Compound & Space group & System & Theory & Surface energy γ [J m-2] \\
\hline
2H delafossite copper indium oxide(21$\bar{3}$0) slab & - & - & r²SCAN+U & 1.02 \\
rubidium cerium copper selenide (RbCeCuSe$_3$) & Cmcm, orthorhombic & (130) slab & r²SCAN+rVV10 & 0.50 \\
NaNiIO$_6$(0001) slab & P312, trigonal & spin-paired calculation & r²SCAN+U & 1.61 \\
Sn3SbAs2 & I4/mmm & (112) surface & r²SCAN+rVV10 & 0.57 \\